Calculated properties

gaseous BH2(OEt), name: ethoxyborane
functional: binary-encounter-Bethe (BEB) theory on Hartree-Fock orbitals with an ωB97M-V threshold
remark: not checked against measurements
rate coefficient for ionization by electron impact (Maxwell–Boltzmann distribution, k_BT_e = 2 eV): 9.5e-17 m³/s
rate coefficient for ionization by electron impact (Maxwell–Boltzmann distribution, k_BT_e = 3 eV): 1e-15 m³/s
rate coefficient for ionization by electron impact (Maxwell–Boltzmann distribution, k_BT_e = 5 eV): 8.5e-15 m³/s
rate coefficient for ionization by electron impact (Maxwell–Boltzmann distribution, k_BT_e = 10 eV): 5.3e-14 m³/s

(100) twin domain boundary in β-Ga2O3
functional: DFT-HSE06
remark: not checked against measurements
separation work: 1.08 J/m2

CHNH2* → NH2* + CH* on Al-terminated θ-CuAl2(001)
functional: RPBE//rev-vdW-DF2
activation energy from the adsorbed reactant: 1.02 eV

Si(100)-(2×1), with one Br on each dimer atom, etch step (*Si)2(*SiBr)SiBr + H(g) → Si-H-Si, with the radical bridging the two atoms whose bond has parted (H• breaking the Si-Si dimer bond), 1.18 nm² cell
functional: RPBE//r2SCAN+rVV10
remark: not checked against measurements; the product isn't quite the equation's
reaction energy relative to the separated reactants, at the most favorable site found: -0.93 eV

bulk cubic (Fm-3m) HfO2
functional: one-shot HSE06 on r2SCAN+rVV10 orbitals and geometries
remark: not checked against measurements
energy with respect to the bulk monoclinic (P21/c) phase: 238.1 meV per cation

the aqueous cleavage of the Si-O bond of Si(OH)3-OSi(OH)F2 (a cluster model of SiO2) by F⁻, 3 further explicit waters, etchant at 1 mol/L, associative path
functional: PBE0-D3(BJ)/SMD//B3LYP-D4
remark: this method missed its lab check
ΔG‡ at 25 °C (maximum rise in G from the reactants or any prior minimum): 44.7 kJ/mol
log10(k_Eyring/s⁻¹) per bond at 25 °C with 1 mol/L etchant: 5.0

clean (111) surface of platinum in comparison with amorphous SiO2 bearing 4.1 OH per square nanometer, initial uptake of MoCl5 after the inhibitor acetylacetone (enol) (100 Pa; a layer with a one-molecule gap in each cell wherever it stays), P_prec = 10 Pa
functional: transition-state theory on optB88-vdW//r2SCAN+rVV10 (no better than guessing on published processes)
remark: r2SCAN+rVV10 missed its lab check on sticking probabilities; first steps on ideal surfaces, not a film's selectivity; one patch of a glass that a learned potential made; the limits are for a further step that takes 1 s or no time; the slab has a lower form; this approach missed its lab check on selectivity; uptake on Pt(111) may be too high; uptake on SiO2 may be too low
lower limit of log10 r_uptake(Pt(111)) − log10 r_uptake(SiO2) at 400 °C: -0.7
lower limit of log10 r_uptake(Pt(111)) − log10 r_uptake(SiO2) at 550 °C: -3.1
upper bound on log10 of the uptake-rate ratio, Pt(111) to SiO2, at 400 °C: 0.4
upper bound on log10 of the uptake-rate ratio, Pt(111) to SiO2, at 550 °C: 1.0

Cl_Si substitutional defect at the (113) twin boundary in C54-type TiSi2, one solute per 0.72 nm² of boundary, lattice parameters ordered a < b < c
functional: DFT-r2SCAN
remark: not checked against measurements; the fracture surfaces are metastable
Rice-Wang change in work of separation per solute atom, solute at its most stable site on either fracture surface (negative if embrittling): -3.02 eV
work of separation with solute minus that without, per area (solute at the most stable site of either fracture surface): -0.68 J/m2
solute segregation energy to the free surface of TiSi2, substitutional bulk reference, most favourable site on either fracture surface (negative favours segregation): -3.96 eV

α-quartz GeO2, H_i center
functional: DFT-r2SCAN
remark: this charge state isn't settled
net atomic charge of H from Bader analysis, defect charge state +1: 0.66 e
net atomic charge of H from Bader analysis, defect charge state -1: -0.33 e

amorphous InGaZnO4, O atom (bonded to 1 In, 1 Ga and 1 Zn; 2.67 Å from the defect) at an O vacancy holding one H (charge -1; as H on metal; the missing O was bonded to 1 In, 1 Ga and 2 Zn; nearest metals Zn at 1.9 Å, Zn at 2.1 Å, In at 2.7 Å, Ga at 2.7 Å and Zn at 3.1 Å)
functional: HSE06 on r2SCAN geometries
remark: such values missed their lab check; a learned potential made the glass; metals trap two of the electrons, and in HSE06 such forms are almost never as stable as charge +1
oxygen-17 quadrupolar coupling C_Q: 5.15 MHz

acidic Si–O hydrolysis (cluster: Si(OH)3-OSi(OH)3, model for: SiO2, etchant: aq. H3O⁺), 1 further explicit water, etchant at 1 mol/L, associative path
functional: B3LYP-D4/C-PCM
remark: this method missed its lab check; with so few waters the separated reactants lie too high, so the etchant seems too reactive
free energy rise between the two structures that determine the ωB97M-V barrier (25 °C): 92.7 kJ/mol

pair of neutral P and Cl atoms in vacuum, spin-polarized (unrestricted), lowest state found
functional: scalar-relativistic r2SCAN
difference between the numbers of majority- and minority-spin electrons at 0.15 Å: 0.00
difference between the numbers of majority- and minority-spin electrons at 0.2 Å: 0.00
difference between the numbers of majority- and minority-spin electrons at 0.25 Å: 0.00
difference between the numbers of majority- and minority-spin electrons at 0.3 Å: 0.00
difference between the numbers of majority- and minority-spin electrons at 0.35 Å: 0.00
difference between the numbers of majority- and minority-spin electrons at 0.8 Å: 2

electron-induced loss of a singly charged fluorine cation from gas-phase MnO2F leaving neutral MnO2 and 2 free electrons
functional: r2SCAN-D4//ωB97X-D3(BJ)
remark: not checked against measurements; a ground state's spin is unsure
0 K thermochemical limit for the reaction: 22.20 eV

hydroxylated MgO(111), with 13.1 bridging OH per nm², reaction O-H* + InMe3 → O-InMe2* + CH4 (first ligand exchange), calculated in a cell of 0.91 square nanometers
functional: rev-vdW-DF2//r2SCAN+rVV10
remark: r2SCAN+rVV10 missed its lab check on barriers
transition-state energy above the adsorbed reactants: 0.83 eV
ΔETS (vs. separated reactants): -0.12 eV
reverse barrier height measured from the adsorbed product state: 1.31 eV
overall energy barrier including desorption (largest rise from any state to a subsequent one): 0.83 eV

hydrogen-terminated diamond (111) surface with one H on each surface C, band of the bend of CH bonded to three C (mixed with the motion of the slab's own bonds; 8 modes per cell) at the reacting site before the step C-H* + SiMe3(NMe2) → C-SiMe3* + HNMe2, cell covering 0.9 square nanometres
functional: rev-vdW-DF2
remark: not checked against measurements
IIR per cell (E ⊥ surface): 0.0 km/mol

Ge(111), with one H on each top Ge atom, etch step (*Ge)GeI3 → *GeI + GeI2(g) (GeI2 leaving), 1.25 nm² cell
functional: RPBE//r2SCAN+rVV10
remark: not checked against measurements
reaction energy (to the adsorbed products, before desorption): 0.06 eV

gaseous MoO2(NMe2)2, name: bis(dimethylamido)dioxomolybdenum
functional: binary-encounter-Bethe (BEB) theory on Hartree-Fock orbitals with an ωB97M-V threshold
remark: not checked against measurements; Hartree-Fock's electronic state may differ from DFT's
electron-impact total ionization cross section (TICS) at 70 eV: 20.7 Å²
electron-impact total ionization cross section (TICS) at 100 eV: 20.8 Å²
electron-impact total ionization cross section (TICS) at 200 eV: 17.1 Å²
electron-impact total ionization cross section (TICS) at 500 eV: 10.4 Å²
electron-impact total ionization cross section (TICS) at 1000 eV: 6.37 Å²

oxygen vacancy near the a-Al2O3/a-InGa3Zn2O8 interface, 1.9 Å into the amorphous Al2O3 from interface 2, total charge +1, reaction: H in the O vacancy → the vacancy + H on a nearby anion
functional: HISS + transition-state theory with a kT/h prefactor
remark: one path at one site in one model; more than one step, with one saddle converged; not checked against measurements
log10 kf (kf in s⁻¹, ZPE-corrected) at 125 °C: -22.6
log10 kf (kf in s⁻¹, ZPE-corrected) at 400 °C: -7.9
log10 of the ZPE-corrected reverse rate constant in s⁻¹ at 125 °C: 3.9
log10 of the ZPE-corrected reverse rate constant in s⁻¹ at 400 °C: 7.8

aqueous Si-Si bond oxidation with H2O2 as the oxidant in the SiH(GeH3)2-SiH3 cluster used to model SiGe, oxidation in a single elementary step, 1 molar etchant, 3 more waters included explicitly
functional: ωB97M-V/C-PCM//B3LYP-D4
remark: this method missed its lab check
ΔG‡ at 25 °C (maximum rise in G from the reactants or any prior minimum): 145.3 kJ/mol
log10(k_Eyring/s⁻¹) per bond at 25 °C with 1 mol/L etchant: -12.7

Ru(dmbd)(CO)3 adsorbed on Ru(0001), dmbd: 2,3-dimethylbutadiene
functional: rev-vdW-DF2
remark: this method missed its lab check on binding energies; a ligand is bound by another atom than usual; some starts fell apart, so it may be short-lived
harmonic ΔG_ads at 200 °C, 10 Pa: -2.23 eV
harmonic ΔG_ads at 300 °C, 10 Pa: -1.90 eV
harmonic ΔG_ads at 400 °C, 10 Pa: -1.57 eV

β-Si3N4, C_N-H_i, charge 0, on the N site with 3 Si at 1.73 to 1.74 Å, atom: Si with 3 N at 1.73 to 1.74 Å and 1 C at 1.82 Å, 1.8 Å from the defect
functional: HSE06 ΔSCF on r2SCAN geometries
remark: such values missed their lab check; the frozen core may make Si's shifts 10 to 20% too large
Si 2p core-level shift (CLS) referenced to the ideal bulk crystal: -0.44 eV

pair of neutral N and Kr atoms in vacuum, lowest state found, impact parameter b = 0, vs. Ecm
functional: scalar-relativistic MP2
remark: not checked against measurements
distance of closest approach at 1000 eV: 0.4041 Å
distance of closest approach at 3000 eV: 0.2563 Å

Ga dangling bond (backed by three N) with added OH near the interface of Al2SiO5 on GaN(0001), 0.8 Å inside GaN from interface 1, Al2SiO5/GaN on the (0001) Ga face
functional: HISS
remark: one site in one model; shallow levels aren't counted; a lower structure may be missing; the passivant also bonds to other atoms
charge state stable throughout the band gap of GaN: 0.00 e

[Zr(NH3)(OH)2(H2O)5]2+ in water, singlet complex with a dodecahedral structure
functional: B3LYP-D4/C-PCM with 12 explicit outer waters
mean zirconium–ammonia bond length: 2.373 Å
mean Zr–O(hydroxido) bond length: 2.046 Å
mean Zr–O(water) bond distance: 2.336 Å
number of hydrogen bonds accepted from the solute by outer-shell water molecules: 10
no. of H-bonds accepted from outer H₂O: 5